formula	symmetry	method	result
AlCuTa	#38	r²SCAN	elastic stiffness constant C44 112 GPa; elastic stiffness constant C55 107 GPa; elastic stiffness constant C66 112 GPa
TiHfMg	#63	r²SCAN	DOS(E_F) 0.66 per eV per atom
CaLa2MgCo	P4/mmm	r²SCAN	average QTAIM atomic volume of Ca 23.1 Å³; average QTAIM atomic volume of La 33.5 Å³; average QTAIM atomic volume of Mg 19.9 Å³; average QTAIM atomic volume of Co 39.2 Å³
SrGeSe2	#31	r2SCAN+rVV10	m_e*[001] 0.25 mₑ; effective mass of electrons along the crystallographic a axis 0.45 mₑ; electron effective mass m_e* along the b direction 50 mₑ
FeNiAs6	C2/m	r²SCAN	DOS(E_F) 0.012 per eV per atom
Zn4Ba3Ge2	#12	r²SCAN	elastic stiffness constant C46 -2.8 GPa
Ba2RhPaO6	Fm-3m	r2SCAN shifted to the HSE06 gap	photon energy at which the direct absorption coefficient reaches 10 μm⁻¹ 4.61 eV; direct optical absorption coefficient α at λ = 589 nm 0.00 per μm; ideal PCE at 0.5 μm absorber thickness (direct transitions only) 0.1 %
FeSrO2Br	#12	r2SCAN+U	net magnetization 0.00 Bohr magnetons per atom
RbAgPaSe3	Cmcm	r2SCAN+rVV10	net magnetization 0.00 Bohr magnetons per atom
Hf2Cu2Zn15	R-3m	r²SCAN	mean Bader effective charge Q_B of Hf 1.50 e; mean Bader effective charge Q_B of Cu -0.28 e; mean Bader effective charge Q_B of Zn -0.16 e
C9H8BrNO2	#2	r2SCAN+rVV10	elastic stiffness constant C45 4.3 GPa; elastic stiffness constant C46 -0.7 GPa; elastic stiffness constant C56 -1.7 GPa
InAgPd3Sr	#187	r²SCAN	L* 83; CIELAB red-green coordinate a* -2; colour coordinate b* 4; CIELAB chroma C* 4
RaSr2O3	P-3m1	r²SCAN	electric field gradient (EFG) V_zz at radium nuclei -34.0 ×10²¹ V/m²; quadrupole asymmetry parameter for radium 0.00; electric field gradient (EFG) V_zz at strontium nuclei 2.62 ×10²¹ V/m²; quadrupole asymmetry parameter for strontium 0.00; absolute value of the nuclear quadrupole coupling constant of strontium 19.3 MHz; maximum strontium nuclear quadrupole resonance (NQR) frequency 3.22 MHz
Ca3Mg2	Fdd2	r²SCAN	ε_2^inter(0.5 eV) 103; ε_2^inter(0.75 eV) 37; ε_2^inter(1 eV) 19; ε_2^inter(1.25 eV) 11; ε_2^inter(1.5 eV) 6.8; ε_2^inter(2 eV) 4.2
C8H12BClN4Se2Zn	#2	r2SCAN + spin-orbit coupling	spin splitting of the valence band 0.00 meV; spin-splitting coefficient α_VB 0.00 eV Å; CB spin splitting 0.00 meV; conduction-band spin-splitting constant α 0.00 eV Å
Ru3TiSc2	#123	r²SCAN	V/N 15.6 A^3/atom